First-principles data

According to rev-vdW-DF2//r²SCAN+rVV10, the reaction Mg* + 2 Cl* + 2 Htfac(g) → Mg vacancy + Mg(tfac)2(g) + 2 HCl(g) (tfac = trifluoroacetylacetonate) at a top Mg atom (originally bonded to 5 Cl) on MgCl2 (10-14) surface (1.56 nm² cell) (remark: r2SCAN+rVV10 missed its lab check on which materials etch) has an energy change of the overall reaction per etched atom of 1.90 eV.
At the PBE0-D3(BJ) on r²SCAN+rVV10 geometries level, the reaction Si-C + HCl → Si-Cl + H-C of one molecule with one Si-C bond in H-free amorphous silicon oxycarbide with 9 at.% C (Si42C10O64 model) (at one 1.88 Å bond picked for a low product, with the attacked Si bonded to 3 O and 1 C, and the leaving C to 4 Si at angles of 108°, 110° and 128° to the bond) (remark: the same calculation in r2SCAN+rVV10 missed its lab check on reaction energies; the glass is a bond-switching model) shows a product-state energy with the free molecule plus empty glass as the zero of energy (negative = more stable) of -1.75 eV.
At the harmonic transition-state theory on RPBE//rev-vdW-DF2 level, the reaction Al(N(CH3)2)2(Cp)* → Al(N(CH3)2)2* + (Cp)* on Al/Cu-terminated θ-CuAl2(101) (remark: the saddle has no imaginary mode on a rigid slab) shows a log10(k_rev/s⁻¹) at 300 °C, per site at unit coverages of 10.0 and a log10 γ at 300 °C, γ = reaction probability per gas-surface collision of -6.3.
According to rev-vdW-DF2//r²SCAN+rVV10, the reaction OH(surface) + HCl(g) → Cl(surface) + H2O(g) on Si(111), with one OH on each top Si atom, after replacing 0.9 OH per nm² by Cl (1.15 nm² cell) (remark: r2SCAN+rVV10 missed its lab check on metals) has a mean energy of reaction for building up this coverage from zero of -0.21 eV.